clean W(110) vs. a-Si₃N₄ bearing 4.3 NH₂/nm² and 4.3 NH/nm², initial uptake of triethylaluminium after the inhibitor (dimethylamino)trimethylsilane (100 Pa; a full layer wherever it stays), gas-phase precursor at a pressure of 10 Pa by transition-state theory on rev-vdW-DF2//r2SCAN+rVV10 (no better than guessing on published processes) (remark: this method missed its lab check on sticking probabilities; first steps on ideal surfaces, not a film's selectivity; one patch of a glass that a learned potential made; the limits are for a further step that takes 1 s or no time; the slab has a lower form; this approach missed its lab check on selectivity; uptake on W(110) is rough) => lower bound on log10(r_uptake on W(110) / r_uptake on Si₃N₄) at 250 °C -8.3, upper limit of the common logarithm of the uptake rate on W(110) divided by that on Si₃N₄, 250 °C -7.3
wurtzite AlN with Mg on 8.33% of the cation sites and Zr on 8.33% of the cation sites, (0001) film at +3% biaxial strain, one quasi-random Al40Mg4Zr4N48 cell by r2SCAN+rVV10 (remark: this method missed its lab check) => ion-clamped dielectric constant perpendicular to c 4.64, electronic dielectric constant along [0001] 4.88
pristine TiN(100), dichlorodimethylsilane adsorbed, 1.16 nm² supercell by transition-state theory on optB88-vdW//r2SCAN+rVV10 (remark: not checked against measurements) => Arrhenius activation energy Ea,des for desorption of the intact molecule, T = 250 °C 1.33 eV, log10 of the rate coefficient for molecular desorption in s⁻¹ at 150 °C 2.0, log10 of the rate coefficient for molecular desorption in s⁻¹ at 250 °C 5.0, log10 of the rate coefficient for molecular desorption in s⁻¹ at 350 °C 7.1, log10 of the rate coefficient for molecular desorption in s⁻¹ at 450 °C 8.5
silicon (amorphous, hydrogenated, 10 at.% H, cell formula H₁₂Si₁₀₈), one CH4 molecule by r2SCAN on r2SCAN+rVV10 geometries (remark: not checked against measurements; a learned potential made the glass; in some cells a lower path may be missing, or what the saddle joins is unconfirmed, or the barrier is only a lower bound for its path, or one of the path's saddles is unconfirmed, so the barrier may be too low) => median Ea for permeation (highest transition state on the easiest route through the glass vs. the free gas, n = 5 cells) 5.15 eV, median of ETS − E_min for diffusion over 5 cells (TS: highest point of the easiest path through the glass, min: lowest-energy site) 5.17 eV
OsAl intermetallic (Pm-3m), bound H–vacancy pair, with the vacancy on the Os site,, H with 1 Os and 4 Al neighbors, including Os vacancy formation, chemical potentials from gaseous H₂ for H and the pure element for Os by RPBE on rescaled r2SCAN geometries (remark: not checked against measurements) => solution energy E_sol excluding zero-point energy 1.23 eV, heat of solution with the ZPE correction calculated in r2SCAN 1.30 eV
4-atom Mo nucleus on a Cu(111) substrate, lowest-energy isomer identified, without surface reaction by RPBE (remark: the same calculation in r2SCAN+rVV10 missed its lab check) => energy released per atom when isolated adatoms aggregate into the cluster (positive if exothermic) 1.72 eV, energy required to detach a single atom from the cluster onto the bare surface as an isolated adatom 2.08 eV, formation energy per atom with respect to bulk metal 1.89 eV, Eb = (E_slab + n E_atom − E_cluster/slab)/n 3.76 eV, reaction energy for dissociation into adsorbed fragments of 2 and 2 atoms 1.53 eV
third transition state in the aqueous cleavage of the Si-Ge bond of SiH(GeH3)(SiH3)-GeH3 (a cluster model of SiGe) by F⁻, 3 further explicit waters, etchant at 1 mol/L, associative path; at this point: Si-O forms and H transfer by B3LYP-D4/C-PCM => d(Si–Ge) for the bond to the leaving group 4.322 Å, magnitude of the unstable-mode frequency 1295 cm^-1, length of the partially formed Si-O bond 2.048 Å, angle between the incoming and leaving groups at the reaction center 41 °
CaNi12B6 (R-3m), r2SCAN structure by LAK + Boltzmann transport with a constant mean free path (remark: not checked against measurements) => orbital magnetoresistance with the field perpendicular to the current (three-axis average, field × mean free path = 100 T nm) 2.4 %, orbital magnetoresistance with the field perpendicular to the current (three-axis average, field × mean free path = 1000 T nm) 49 %, ordinary (orbital) longitudinal magnetoresistance averaged over three axes at a field–mean-free-path product of 100 T nm 1.2 %, ordinary (orbital) longitudinal magnetoresistance averaged over three axes at a field–mean-free-path product of 1000 T nm 23 %